First-principles data

| formula | space group | system | functional | remark | result |
|---|---|---|---|---|---|
| N-for-O substitution in amorphous In-Ga oxide with 3 In to every 1 Ga | - | charge -1, as a nitride ion, with N bonded to Ga at 1.96 Å, Ga at 1.96 Å, In at 2.15 Å, In at 2.22 Å | r2SCAN meta-GGA | a learned potential made the glass | highest harmonic wavenumber of the defect's atoms, with the host held 618 cm-1; Bader charge of that N -1.56 e |
| Sn-substituted GaAs (F-43m, 3.12% Sn occupancy on the Ga site, 6.9×10²⁰ cm⁻³) | - | periodic charge-neutral doping, pristine r2SCAN lattice constants, SOC not included | LAK on r2SCAN geometries | not checked against measurements | Fermi level above the conduction band edge (undoped host with as many electrons in rigid bands) 0.593 eV; density of states at the Fermi level (undoped host with as many electrons in rigid bands) 4.2e+21 per eV per cm³ |
| gas-phase reaction SbCl3(PMe3) → SbCl3 + PMe3 | - | - | CCSD(T)//PBE0-D3(BJ) | not checked against measurements | bond dissociation enthalpy at 298 K 52.6 kJ/mol |
| Ru | P6_3/mmc | decohesion at a (0001) layer of interstitial hydrogen atoms, hydrogen sheet concentration 31.58/nm², equivalent to 2 in each primitive planar cell, neutral supercell, split at an interlayer distance of 2.13 Å | r2SCAN meta-GGA | - | rigid separation energy (at a rigid opening of 0.25 Å) 0.367 J/m²; rigid separation energy (at a rigid opening of 0.45 Å) 0.935 J/m²; rigid separation energy (at a rigid opening of 0.65 Å) 1.531 J/m²; rigid separation energy (at a rigid opening of 0.9 Å) 2.178 J/m²; rigid separation energy (at a rigid opening of 1.4 Å) 2.985 J/m²; rigid separation energy (at a rigid opening of 2.2 Å) 3.453 J/m² |
| a-SiO2 (4.1 OH/nm²) | - | etch step (*O)3SiCl + HCl(g) → (*O)2SiCl2 + *OH (HCl breaking the Si-O back bond), at the silicon atom originally bound to oxygen at 1.61, 1.62 and 1.64 Å and to chlorine at 2.04 Å, with the 1.64 Å bond being cleaved, 1.45 nm² slab model | RPBE//r2SCAN+rVV10 | not checked against measurements; one patch of a glass that a learned potential made; one site of one small amorphous model; the reference surface relaxed to a lower form; the surface is metastable, as it has a lower form | adsorption energy before reaction (negative if bound) -0.12 eV; reaction energy (from the separated reactants to the product) -0.60 eV; reaction energy (from the separated reactants to the product, at the best site found) -1.14 eV |
| Li2Rh3B2 | Pbam | DFT-r2SCAN optimised structure, c_0 < a_0 < b_0 | LAK + Boltzmann transport with a constant mean free path | the same calculation in r2SCAN missed its lab check; the mean Hall coefficient's sign depends on the scattering that is assumed | apparent carrier density from the size of the mean Hall coefficient at 295 K 6.99 ×10²² cm⁻³; Hall mobility at 295 K per nm of mean free path 0.398 cm²/(V s) |
| antipolar orthorhombic (Pbca) HfO2 with uncompensated vacancies on 6.25% of the O sites | - | stress-free, Hf32O60 cell | HSE06 on r2SCAN+rVV10 geometries | not checked against measurements | highest filled level relative to the polar Pca21 phase's (aligned at the anions) -0.08 eV; lowest empty level relative to the polar Pca21 phase's (aligned at the anions) 0.20 eV |
| aqueous reaction HF + H8O13Si8 (SMILES O[Si]12O[SiH]3O[SiH]4O[SiH]5O[SiH](O3)O[SiH](O[SiH](O5)O[SiH](O4)O1)O2) → H7FO12Si8 (SMILES F[Si]12O[SiH]3O[SiH]4O[SiH]5O[SiH](O3)O[SiH](O[SiH](O5)O[SiH](O4)O1)O2) + H2O | - | solutes in molecular (undissociated) form, 1 M in pure water, implicit solvation only | ωB97M-V/SMD//B3LYP-D4 | checked against only a few measurements; the continuum hydrates HF too weakly | Gibbs energy of reaction at 25 °C -27.9 kJ/mol; electronic energy of reaction -36.3 kJ/mol |
| CHNC dissociation into CH and CN on the Ni-terminated (100) surface of δ-Ni2Si (lattice axes b < a < c) | - | - | r2SCAN+rVV10//rev-vdW-DF2 | the same calculation in rev-vdW-DF2 missed its lab check | activation barrier from the adsorbed reactant 0.50 eV |
| polar orthorhombic (Pca21) HfO2 with Y on 6.25% of the cation sites and Ta on 6.25% of the cation sites | - | fully relaxed, single Hf28Y2Ta2O64 SQS | DFT (PBEsol) | not checked against measurements | mean optical permittivity 5.17 |
| clean p(2×2) Si(100) with tilted (buckled) surface dimers and adsorbed TaCl5 | - | not dissociated, surface concentration 0.85E14 cm-2 | r2SCAN+rVV10 | partly dissociated, with a bond stretched by over 18%; at best metastable, as a reacted form is lower in r2SCAN+rVV10 | net Bader charge on the adsorbate -0.71 e; vacuum level shift on adsorption -0.22 eV |
| model 2 of an amorphous SiO2 film on amorphous InGaZnO4 | - | In atom (bonded to 5 O at 2.03 to 2.34 Å; 2.4 Å from the defect's centre; 1.4 Å into the amorphous InGaZnO4 from the interface) at an O vacancy (charge +2; 0.4 Å into the amorphous SiO2 from the interface) in a stack | HSE06 ΔSCF | atoms' shifts narrowly missed their lab check; one small model of the interface; includes a wider rearrangement of the stack | core-level In 3d binding-energy shift (relative to the mean line inside the amorphous InGaZnO4 without the defect) 1.28 eV |
| amorphous In-Ga-Zn oxide (In:Ga:Zn = 3:1:1) | - | O atom (bonded to 2 Ga and 1 Zn; 3.25 Å from the defect) at interstitial H (charge +1; as a hydroxyl; nearest metals In at 2.6 Å, In at 2.6 Å, In at 3.0 Å, Ga at 3.2 Å and In at 3.8 Å) | r2SCAN meta-GGA | such values missed their lab check; a learned potential made the glass | quadrupole coupling C_Q of ¹⁷O 3.41 MHz; field-gradient asymmetry η 0.87 |
| the reaction SiBrCH3* → CH3* + SiBr* on Si-terminated tetragonal WSi2(112) | - | - | rev-vdW-DF2 | this method missed its lab check; a much lower path may exist | activation barrier from the adsorbed reactant 1.31 eV |
| gas-phase dissociative ionization e⁻ + EtOH → OEt + H⁺ + 2 e⁻ | - | parent molecule: ethanol | CCSD(T)//ωB97X-D3(BJ) | a structure keeps a stray imaginary mode | thermochemical threshold energy at 0 K 18.03 eV |
| In-Ga-Zn oxide (amorphous, 4:2:3 metal atomic ratio) | - | O atom (bonded to 4 In; 3.35 Å from the defect) at an O vacancy holding one H (charge -1; as H on metal; the missing O was bonded to 2 In and 2 Zn; nearest metals Zn at 1.8 Å, Zn at 1.9 Å, In at 2.1 Å, In at 2.5 Å and Zn at 3.6 Å) | HSE06 on r2SCAN geometries | such values missed their lab check; a learned potential made the glass; it may ionize in a larger cell; metals trap two of the electrons, and in HSE06 such forms are almost never as stable as charge +1 | quadrupole coupling C_Q of ¹⁷O 3.21 MHz |